Calculated properties

La3ScNi4 in Pm
functional: r2SCAN
D_calc: 6.94 g/cc
E_coh per atom: 4.59 eV/atom
DOS at the Fermi level: 0.688 per eV per atom

LaScSe₃ in Pnma
functional: r2SCAN+rVV10
D_calc: 5.45 g/cc
E_compound − E_competing phases: -9 meV atom⁻¹
E_coh per atom: 5.49 eV/atom

Sm6ReO12 in R-3
functional: r2SCAN
D_calc: 7.72 g/cc
E_compound − E_competing phases: 4 meV atom⁻¹

Li₄Sc₃Zr₇Ir₈Cu₃Sn₆Sb₄ in P2
functional: r2SCAN
D_calc: 9.54 g/cc
E_compound − E_competing phases: 63 meV atom⁻¹
E_coh per atom: 5.28 eV/atom

V3(PO4)2 in Pca21
functional: r2SCAN+U
D_calc: 3.79 g/cc
E_compound − E_competing phases: 28 meV atom⁻¹

NiTcSbO7 in P-3
functional: r2SCAN+U+rVV10
D_calc: 4.93 g/cc
E_compound − E_competing phases: 48 meV atom⁻¹

PbP₂N₄ in Pna2₁
functional: r2SCAN+rVV10
D_calc: 5.89 g/cc
E_compound − E_competing phases: -161 meV atom⁻¹
E_coh per atom: 4.72 eV/atom

PbAcBi11Sc10TiO36 in P1
functional: r2SCAN
D_calc: 7.58 g/cc
E_coh per atom: 5.50 eV/atom

Cd3SnSF6 in R3m
functional: r2SCAN+rVV10
D_calc: 6.04 g/cc
E_coh per atom: 3.57 eV/atom

Ca₃Pt₂ in P4/mbm
functional: PBEsol
D_calc: 7.16 g/cc
E_compound − E_competing phases: 32 meV atom⁻¹
DOS at the Fermi level: 0.21 per eV per atom

BaCuO₂ in P4₂/mmc
functional: r2SCAN+U
D_calc: 6.40 g/cc

Zn₁₉SnTe₂₀ in P-4, no spin
functional: r2SCAN+rVV10
D_calc: 5.62 g/cc
E_coh per atom: 2.60 eV/atom

Sc₉Sb₃N₈ in P3m1
functional: r2SCAN
D_calc: 4.63 g/cc
E_compound − E_competing phases: 63 meV atom⁻¹
E_coh per atom: 5.90 eV/atom
DOS at the Fermi level: 0.18 per eV per atom

MoCrAl₃Si in Pc
functional: PBEsol
D_calc: 5.11 g/cc
DOS at the Fermi level: 0.59 per eV per atom

BaAl₂Si₄S₁₂ in P4/mcc
functional: r2SCAN+rVV10
D_calc: 2.29 g/cc
E_coh per atom: 4.56 eV/atom

CuAu-I ordered InGaAs2 in P-4m2
functional: r2SCAN+rVV10
D_calc: 5.51 g/cc
E_compound − E_competing phases: 23 meV atom⁻¹
E_coh per atom: 3.33 eV/atom

Fe6SnSe14 in P-1, no spin
functional: r2SCAN+rVV10
D_calc: 6.97 g/cc
E_coh per atom: 3.67 eV/atom

La₂TeS₂ in P-3m1
functional: r2SCAN+rVV10
D_calc: 5.18 g/cc
E_compound − E_competing phases: -23 meV atom⁻¹
E_coh per atom: 5.77 eV/atom

MgSnO₂(OH)₂ in C2/m
functional: r2SCAN+rVV10
D_calc: 4.38 g/cc
E_compound − E_competing phases: 34 meV atom⁻¹
E_coh per atom: 4.56 eV/atom

Co2NiGe3 in Cmmm
functional: r2SCAN
D_calc: 8.03 g/cc
E_compound − E_competing phases: 54 meV atom⁻¹
E_coh per atom: 4.38 eV/atom
DOS at the Fermi level: 0.41 per eV per atom

Ba2Ac2GeS3 in Pmma
functional: r2SCAN+rVV10
D_calc: 5.83 g/cc
E_compound − E_competing phases: 27 meV atom⁻¹
E_coh per atom: 5.21 eV/atom
DOS at the Fermi level: 0.13 per eV per atom

Ni₂Ge in P6₃/mmc
functional: r2SCAN
D_calc: 9.14 g/cc
E_compound − E_competing phases: 34 meV atom⁻¹
E_coh per atom: 4.61 eV/atom
DOS at the Fermi level: 0.60 per eV per atom

Sc₇O₃N₄ in R3
functional: r2SCAN
D_calc: 4.44 g/cc
E_compound − E_competing phases: 0 meV atom⁻¹
E_coh per atom: 6.69 eV/atom
DOS at the Fermi level: 0.23 per eV per atom

chalcostibite CuSbS₂
functional: r2SCAN+D4
D_calc: 5.03 g/cc
E_compound − E_competing phases: 3 meV atom⁻¹
measured: density 5.011 g/cm³ (chalcostibite, calculated from X-ray cell)

Mg₅Pt₆Tl in P4/mmm
functional: r2SCAN
D_calc: 12.90 g/cc
E_coh per atom: 4.46 eV/atom
DOS at the Fermi level: 0.232 per eV per atom

Cs₂Ir₅O₁₀ in C2/m
functional: r2SCAN
D_calc: 7.78 g/cc
E_compound − E_competing phases: 101 meV atom⁻¹
E_coh per atom: 4.79 eV/atom
DOS at the Fermi level: 0.43 per eV per atom

tetragonal BaWO₄
functional: r2SCAN
D_calc: 6.33 g/cc
E_compound − E_competing phases: -88 meV atom⁻¹
E_coh per atom: 6.42 eV/atom
measured: density 6.35 g/cm³ (tetragonal)

Hg₄Se₃S in I-42m
functional: r2SCAN+rVV10
D_calc: 7.91 g/cc
E_compound − E_competing phases: 31 meV atom⁻¹
E_coh per atom: 1.99 eV/atom
DOS at the Fermi level: 0.01 per eV per atom

La₁₇ScRuZn₁₇Si₁₈ in Cm
functional: r2SCAN
D_calc: 5.67 g/cc
E_compound − E_competing phases: 43 meV atom⁻¹
E_coh per atom: 4.14 eV/atom
DOS at the Fermi level: 0.54 per eV per atom

ScInS₃ in Pnma
functional: r2SCAN
D_calc: 3.31 g/cc
E_compound − E_competing phases: 47 meV atom⁻¹
E_coh per atom: 4.49 eV/atom

KNbTeO6 in Ima2
functional: r2SCAN
D_calc: 4.31 g/cc
E_compound − E_competing phases: -63 meV atom⁻¹
E_coh per atom: 4.99 eV/atom

Ni5Zn3Al2 in C2/m
functional: r2SCAN
D_calc: 7.75 g/cc
E_compound − E_competing phases: 9 meV atom⁻¹
E_coh per atom: 3.90 eV/atom
DOS at the Fermi level: 0.45 per eV per atom